First-principles data

Crystal, System, Functional, Remark, Base-10 logarithm of the forward reaction rate constant in s⁻¹ at 200 °C, Base-10 logarithm of the forward reaction rate constant in s⁻¹ at 300 °C, Base-10 logarithm of the forward reaction rate constant in s⁻¹ at 400 °C
the reaction Ir(C2H4)2(Cp)* → Ir(C2H4)2* + (Cp)* on Ir(211) precovered with 7.7 O per nm², 1.82 nm² cell, harmonic transition-state theory on optB88-vdW//rev-vdW-DF2, "the same calculation in rev-vdW-DF2 missed its lab check on clean surfaces' barriers; the barrier may be too high, as the path starts above the reactants' lowest state; a lower path may have been missed; DFT didn't follow the whole path; may be too fast, as any rise to the separated fragments isn't counted", -1.3, 1.0, 2.7